Computed values

According to HSE06+D3(BJ), C12H16Cl4N2O6Pt [P-1, #2] (at 4 GPa) (remark: doubtful) has a directionally averaged hole effective mass (harmonic mean) of 4.493 m0.
At the r²SCAN level, Sc2Al2B3N7 [Imm2] shows a directionally averaged hole effective mass (harmonic mean) of 1.446 m0.
At the MS-B86bl level, orthorhombic tridymite (silica) [C222_1, #20] (-1% uniaxial strain along [100]) (remark: doubtful) shows a directionally averaged hole effective mass (harmonic mean) of 2.305 m0.
At the PBEsol level, cubic pyrochlore calcium pyrotantalate (+0.5% uniaxial strain along [110]) shows a directionally averaged hole effective mass (harmonic mean) of 1.567 m0, an elastic strain energy of 0.224 meV per atom and a uniaxial stress σ (positive in tension) of 1.273 GPa.
According to PBEsol, rhombohedral LaGaO3 [R-3c] (+1.8% shear strain between [0001] and [1-100]) has a directionally averaged hole effective mass (harmonic mean) of 1.350 m0, an elastic strain energy of 0.791 meV per atom and a shear stress component of 1.278 GPa.
At the PBEsol+D3(BJ) level, C11H24Cl6Al2Te2 [P-1] shows a directionally averaged hole effective mass (harmonic mean) of 8.918 m0.
At the PBEsol level, TlGaCl6 [C2] (remark: doubtful) shows a directionally averaged hole effective mass (harmonic mean) of 2.505 m0.
According to r²SCAN, calcium metavanadate [C2/m, #12] (-1% uniaxial strain along [010]) (remark: doubtful) has a directionally averaged hole effective mass (harmonic mean) of 3.546 m0.
According to rVV10, C3H3BrN2O3 [P2_1/m, #11] (remark: doubtful) has a directionally averaged hole effective mass (harmonic mean) of 2.890 m0.
At the PBEsol level, MgGe2Sn2O5 [Cm] (on the lattice of MgCd2Sn2O5) (remark: doubtful: a control may not isolate what it is meant to, or may not be quite as described) shows a directionally averaged hole effective mass (harmonic mean) of 1.266 m0.
At the rVV10 level, C6H2Cl2O4 [P21/c] (at 3 GPa) shows a directionally averaged hole effective mass (harmonic mean) of 2.293 m0.
At the r²SCAN level, copper scandium indium oxide (Cu2ScInO4) [R-3m, #166] (remark: doubtful) shows a directionally averaged hole effective mass (harmonic mean) of 8.240 m0.
According to r²SCAN, Cs2MgClI3 [Immm, #71] (remark: doubtful) has a directionally averaged hole effective mass (harmonic mean) of 4.319 m0.
At the PBEsol+D3(BJ) level, NaCdCO3F [P-6m2] (remark: doubtful) shows a directionally averaged hole effective mass (harmonic mean) of 5.774 m0.
According to r²SCAN, tin magnesium oxide (Sn2MgO3) [Pmn2_1, #31] (-1% biaxial strain in the (001) plane) has a directionally averaged hole effective mass (harmonic mean) of 0.516 m0, a median photon energy hν for optical transitions of 4.246 eV, an elastic strain energy of 0.921 meV per atom and an average of the two in-plane principal stresses (tension taken as positive) of -0.671 GPa.
According to LDA, titanium platinum sulfide (TiPt2S6) [P-31m, #162] has a directionally averaged hole effective mass (harmonic mean) of 0.533 m0.
According to TASK, KAgC2N2 [R-3m] has a directionally averaged hole effective mass (harmonic mean) of 4.386 m0.
At the r2SCAN-L level, lithium calcium lead chloride (Li2CaPbCl6) [R3, #146] (remark: doubtful) shows a directionally averaged hole effective mass (harmonic mean) of 2.787 m0.
At the PBEsol level, RbCO [I4/mmm, #139] (remark: doubtful) shows a directionally averaged hole effective mass (harmonic mean) of 2.573 m0.
According to r²SCAN, Mg5MnS6 [C2/m] has a directionally averaged hole effective mass (harmonic mean) of 0.642 m0 and a highest spin magnetic moment among all atomic sites of 4.434 Bohr magnetons.
According to SCAN+rVV10, lithium cadmium aluminum selenide (LiCd2AlSe4) [I-4, #82] has a directionally averaged hole effective mass (harmonic mean) of 0.462 m0.
At the r²SCAN level, Ba2Sr2SnGeS8 [Pm] shows a directionally averaged hole effective mass (harmonic mean) of 0.669 m0.
According to PBEsol, lithium actinium iron hydride (LiAcFeH6) [P3m1, #156] (remark: doubtful) has a directionally averaged hole effective mass (harmonic mean) of 6.061 m0.
According to r2SCAN+rVV10, indium scandium nitride (InScN2) [P3m1, #156] (remark: doubtful) has a directionally averaged hole effective mass (harmonic mean) of 0.299 m0.